DFT results

crystal & symmetry & system & functional & result \\
\hline
Ti2Ta3V3O16 & P-1 & - & r2SCAN & ρ$_{calc}$ 6.66 g/cm³; energy relative to competing phases 9 meV per atom; energy of cohesion 6.87 eV per atom \\
Bi2ZrO4F2 & I4/mmm & wavelength: 248, thickness: 2000, diameter: 80, bias: 5, gap: HSE06, bands: semilocal & a photodiode's simulation (drift-diffusion, with HSE06's gap and AMSET on r2SCAN's bands) & PD bandwidth 1.74 GHz; QE at 248 nm 100 %; efficiency-bandwidth product 1.74 GHz; saturation photocurrent density 820.4 A/cm² \\
ZnSnO$_{2}$ & C2/m, monoclinic & - & r2SCAN & modulus of rigidity (G) 16 GPa; Young's modulus of elasticity 43 GPa \\
Bi2SbS3 & P-3m1 & - & vdW-DF-cx & E$_{f}$ -0.32 eV per atom \\
Zr$_{3}$B$_{3}$N & Cmcm, orthorhombic & - & PBEsol & modulus of rigidity (G) 157 GPa; Young's modulus of elasticity 384 GPa \\
CoBe$_{4}$ & I4/m, tetragonal & - & r2SCAN & theoretical band-gap energy 0.00 eV \\
YAsO4 & P21/c & - & r2SCAN & highest principal lattice thermal conductivity (LTC) at 300 K from an r2SCAN phonon BTE calculation 3.32 W/mK; r2SCAN lattice thermal conductivity to linear CTE ratio κ$_{L}$/α at 300 K 0.46 MW/m \\
IrTaO$_{4}$ & I4$_{1}$md, tetragonal & - & r2SCANh & electronic contribution to the dielectric constant 6.73; lowest optical phonon frequency ω$_{opt}$(Γ) 116 1/cm; highest optical phonon frequency for q → 0 including the nonanalytic term 860 1/cm \\
Mg3VO4 & Pm-3m & - & r2SCAN+U & ρ$_{calc}$ 4.08 g/cm³; energy relative to competing phases 18 meV per atom \\
Ta$_{2}$O$_{3}$F$_{3}$ & I2$_{1}$3, cubic & - & r2SCAN, from the Fermi surface & ⟨ω$_{p}$⟩ 2.33 eV \\
Zr$_{3}$Te$_{4}$ & R3m, rhombohedral & - & r2SCAN+rVV10 & modulus of rigidity (G) 26 GPa; Young's modulus of elasticity 66 GPa \\
ScBr$_{2}$Cl & Immm, orthorhombic & (010) surface plane & r2SCAN+rVV10 & ionisation energy 7.43 eV \\
SiO(SeO$_{3}$) & P2$_{1}$, monoclinic & (001) surface plane & r2SCAN+rVV10 & ionisation energy 7.07 eV \\
Pd$_{2}$Ga & Pnma, orthorhombic & (100) surface plane & r2SCAN & E$_{surf}$ 1.52 J m-2 \\
Ra2PbTiO6 & Fm-3m & (111) surface & r2SCAN & E$_{surf}$ 1.22 J m-2 \\
HgZn2Te3 & Cc & - & r2SCAN+rVV10 & E$_{f}$ -0.41 eV per atom \\